Task: estimate the transition-state theory on r2SCAN+rVV10 result for tricarbonyl(cycloheptatriene)molybdenum adsorbed on a full inhibitor layer of trimethoxy(propyl)silane (bound by Si(nPr)(OMe)3 → SiC5H13O2* + CH2O* + ½ H2; 2.0 per nm²) on bare W(110) slab (1.48 nm² periodic slab, gas held at 10 Pa) (remark: not checked against measurements; with estimated vibrations).
Answer: log10 θ_eq of the intact molecule at 250 °C, neglecting reactions -6.4

Q: What does transition-state theory on optB88-vdW//r2SCAN+rVV10 give for RuO4 adsorbed on a full inhibitor layer of benzaldehyde (bound by benzaldehyde → C7H5O* + ½ H2; 2.5 per nm²) on bare Ru(0001) slab (1.57 nm² periodic slab, gas held at 10 Pa) (remark: not checked against measurements; with estimated vibrations)?
A: The log10 θ_eq of the intact molecule at 250 °C, neglecting reactions is 0.0.

Task: estimate the transition-state theory on r2SCAN+rVV10 result for bis(ethylcyclopentadienyl)ruthenium adsorbed on a full inhibitor layer of benzoic acid (bound by PhCOOH + OH* → C7H5O2* + H2O; 0.7 per nm²) on methylated amorphous SiO2 (a model of SiOCH), with 2.8 Si-CH3 and 1.4 OH per nm² (1.45 nm² cell, gas at 10 Pa) (remark: not checked against measurements; one patch of a glass that a learned potential made; the slab may have a lower form; with estimated vibrations).
Answer: log10 θ_eq of the intact molecule at 250 °C, neglecting reactions -7.5

Q: What does transition-state theory on r2SCAN+rVV10 give for 1,2,4-triazole adsorbed on a-Al₂O₃ slab with 7.2 surface OH per nm² (1.11 nm² periodic slab, gas held at 10 Pa) (remark: not checked against measurements; includes a surface proton's move; one patch of a glass that a learned potential made; the slab has a lower form)?
A: The log10 θ_eq of the intact molecule at 250 °C, neglecting reactions is -0.1.

Task: estimate the transition-state theory on rev-vdW-DF2//r2SCAN+rVV10 result for (benzene)(1,3-cyclohexadiene)ruthenium adsorbed on a full inhibitor layer of butanethiol (bound by BuSH → C4H9S* + ½ H2; 5.6 per nm²), less one molecule per cell, on clean (100)-oriented TiN surface (1.78 nm² periodic slab, gas held at 10 Pa) (remark: not checked against measurements; the reference layer relaxed to a lower form; with estimated vibrations).
Answer: log10 θ_eq of the intact molecule at 250 °C, neglecting reactions -9.5

Q: What does transition-state theory on ωB97M-V//r2SCAN+rVV10 give for tetrakis(dimethylamido)hafnium adsorbed on a full inhibitor layer of trichloro(propyl)silane (bound by Si(nPr)Cl3 + H* → SiC3H7Cl2* + HCl; 2.6 per nm²) on a-Si₃N₄ with 4.3 NH₂/nm² and 4.3 NH/nm² (1.16 nm² periodic slab, gas held at 10 Pa) (remark: not checked against measurements; one patch of a glass that a learned potential made; the slab has a lower form; with estimated vibrations)?
A: The log10 θ_eq of the intact molecule at 250 °C, neglecting reactions is -7.1.

Task: estimate the transition-state theory on optB88-vdW//r2SCAN+rVV10 result for (cyclopentadienyl)tris(dimethylamido)hafnium adsorbed on a full inhibitor layer of methanesulfonic acid (bound by MeSO3H + OH* → CH3SO3* + H2O; 4.2 per nm²), less one molecule per cell, on a-HfO₂ slab with 6.7 surface OH per nm² (1.19 nm² periodic slab, gas held at 10 Pa) (remark: not checked against measurements; one patch of a glass that a learned potential made; the reference layer relaxed to a lower form; with estimated vibrations).
Answer: log10 θ_eq of the intact molecule at 250 °C, neglecting reactions -5.3

Q: What does transition-state theory on rev-vdW-DF2//r2SCAN+rVV10 give for dichlorobis(cyclopentadienyl)hafnium adsorbed on a full inhibitor layer of acetic acid (bound by AcOH → C2H3O2* + ½ H2; 6.7 per nm²) on bare Cu(111) slab (1.48 nm² periodic slab, gas held at 10 Pa) (remark: not checked against measurements; with estimated vibrations)?
A: The log10 θ_eq of the intact molecule at 250 °C, neglecting reactions is -11.1.

Task: estimate the transition-state theory on HSE06-D3(BJ)//r2SCAN+rVV10 result for H2 adsorbed on a full inhibitor layer of 3-hexyne (bound by hexyne + H* → C6H11*; 2.8 per nm²) on Cu₂O(100) surface bearing 5.6 bridging OH groups per nm², representing the native oxide of copper (1.43 nm² periodic slab, gas held at 10 Pa) (remark: r2SCAN+rVV10 missed its lab check on layers' densities and losses).
Answer: log10 θ_eq of the intact molecule at 250 °C, neglecting reactions -8.1

Q: What does transition-state theory on r2SCAN+rVV10 give for HfCl4 adsorbed on a full inhibitor layer of acetylacetone (enol) (bound by Hacac + OH* → C5H7O2* + H2O; 3.0 per nm²) on hydroxylated monoclinic ZrO₂(-111) facet bearing 4.5 bridging OH groups per square nanometer (1.33 nm² periodic slab, gas held at 10 Pa) (remark: not checked against measurements; the adsorbed precursor has a lower state, perhaps behind a barrier; with estimated vibrations)?
A: The log10 θ_eq of the intact molecule at 250 °C, neglecting reactions is -9.9.

Q: What does transition-state theory on rev-vdW-DF2//r2SCAN+rVV10 give for tricarbonyl(trimethylenemethane)ruthenium adsorbed on a full inhibitor layer of acetylacetone (enol) (bound by Hacac → C5H7O2* + ½ H2; 2.7 per nm²) on bare Co(0001) slab (1.47 nm² periodic slab, gas held at 10 Pa) (remark: not checked against measurements; with estimated vibrations)?
A: The log10 θ_eq of the intact molecule at 250 °C, neglecting reactions is -10.2.

Q: What does transition-state theory on optB88-vdW//r2SCAN+rVV10 give for trichloro(cyclopentadienyl)hafnium adsorbed on Si(100) (2×1) reconstructed surface with every dimer atom capped by one H (1.18 nm² periodic slab, gas held at 10 Pa) (remark: not checked against measurements)?
A: The log10 θ_eq of the intact molecule at 250 °C, neglecting reactions is -8.4.